Calculated properties

Formula; Space group; Method; Result
C8H9NO3; P-1; r²SCAN+rVV10; "electron mass (at 23° from [110]) 3.1 m_e; electron mass (at 16° from a) 5.3 m_e; electron mass (at 17° from the normal to the ab plane) 10 m_e"
BaGeOF4; Pbcm; r²SCAN; "electron mass (along c) 0.44 m_e; electron mass (along b) 0.63 m_e; electron mass (along a) 0.75 m_e"
tetragonal BaTaO2N; P4mm; r²SCAN; "electron mass (in the ab plane) 0.37 m_e; electron mass (along c) 5.7 m_e"
Ba4Ta2O9; P63/m; r²SCAN; "electron mass (in the ab plane) 1.0 m_e; electron mass (along c) 1.0 m_e"
LaHfSbO6; P-31c; r²SCAN; "electron mass (in the ab plane) 0.55 m_e; electron mass (along c) 1.6 m_e"
Ca3B2N4; Immm; r²SCAN; "electron mass (along a) 0.59 m_e; electron mass (along b) 0.84 m_e; electron mass (along c) 1.5 m_e"
monoclinic CsLiZnCl4; P21/m; r²SCAN+rVV10; "electron mass (at 5° from the normal to the ab plane) 0.44 m_e; electron mass (along b) 0.47 m_e; electron mass (at 5° from a) 0.53 m_e"
monoclinic ZrW2O8; C2/m; r²SCAN+rVV10; "electron mass (at 2° from a) 0.67 m_e; electron mass (along b) 0.96 m_e; electron mass (at 2° from the normal to the ab plane) 9.1 m_e"